DFT results

1. Mn2FeCo in Pmmm: DFT (LDA) mean magnitude of the group velocity on the Fermi surface 2.207 10⁵ m/s, DOS spin polarization near EF 24.93 %, modulus of rigidity (Hill average) 97.02 GPa, Young's modulus (Voigt–Reuss–Hill average) 258.3 GPa, largest local magnetic moment (spin contribution) 2.170 μB
2. CsCl-type TiFe, (001)-plane biaxial strain: +2.4%: DFT-r2SCAN mean magnitude of the group velocity on the Fermi surface 5.563 10⁵ m/s, energy difference ΔE with respect to the unstrained lattice 21.21 meV per atom, mean in-plane stress σ∥ (positive = tensile) 10.62 GPa
3. TaTiRu2 in P4/mmm: DFT (LDA) mean magnitude of the group velocity on the Fermi surface 3.278 10⁵ m/s
4. EuGeN2 in P3m1: DFT-PBEsol mean magnitude of the group velocity on the Fermi surface 0.946 10⁵ m/s, largest local magnetic moment (spin contribution) 6.379 μB
5. B1 cadmium(II) selenide: PBE+D3 mean magnitude of the group velocity on the Fermi surface 4.186 10⁵ m/s, modulus of rigidity (Hill average) 33.56 GPa, Young's modulus (Voigt–Reuss–Hill average) 86.73 GPa, elastic stiffness constant C11 125.8 GPa, elastic stiffness constant C12 41.42 GPa, elastic stiffness constant C44 28.79 GPa [measured: CdSe (P63mc): shear modulus 15 GPa (polycrystal, 298 K), Young's modulus 41 GPa (polycrystal, 298 K)]
6. AuCu3-type YSn3, ε = -3.6% along [111], all other strain components zero: DFT-r2SCAN mean magnitude of the group velocity on the Fermi surface 7.644 10⁵ m/s, energy difference ΔE with respect to the unstrained lattice 11.11 meV per atom, uniaxial stress σ (positive in tension) -4.060 GPa
7. Au2NiAg in F-43m, P = 10 GPa: DFT-r2SCAN mean magnitude of the group velocity on the Fermi surface 6.245 10⁵ m/s
8. AISe in R3m: DFT-r2SCAN (remark: doubtful) mean magnitude of the group velocity on the Fermi surface 3.116 10⁵ m/s
9. TaNbP2 in R-3m, in the TaNbAs2 lattice: DFT-PBEsol (remark: doubtful) mean magnitude of the group velocity on the Fermi surface 5.162 10⁵ m/s
10. InSn in P63/mmc: DFT-r2SCAN (remark: doubtful) mean magnitude of the group velocity on the Fermi surface 11.31 10⁵ m/s
11. platinum monobismuthide in Pm-3m: optB88-vdW (remark: doubtful) mean magnitude of the group velocity on the Fermi surface 9.203 10⁵ m/s
12. YPb3 in Pm-3m: optB88-vdW mean magnitude of the group velocity on the Fermi surface 5.741 10⁵ m/s, modulus of rigidity (Hill average) 10.19 GPa, Young's modulus (Voigt–Reuss–Hill average) 28.69 GPa, elastic stiffness constant C11 57.10 GPa, elastic stiffness constant C12 49.28 GPa, elastic stiffness constant C44 18.93 GPa
13. SrHg2 in P6/mmm: DFT-PBEsol (remark: doubtful) mean magnitude of the group velocity on the Fermi surface 5.317 10⁵ m/s
14. yttrium trialuminide in Fm-3m: DFT-r2SCAN (remark: doubtful) mean magnitude of the group velocity on the Fermi surface 7.805 10⁵ m/s
15. PtAg3 in Pm-3m: DFT-r2SCAN mean magnitude of the group velocity on the Fermi surface 9.303 10⁵ m/s
16. CaTiAsBr in Pmm2, in the CaTiAsI lattice: DFT-PBE mean magnitude of the group velocity on the Fermi surface 2.037 10⁵ m/s, largest local magnetic moment (spin contribution) 1.399 μB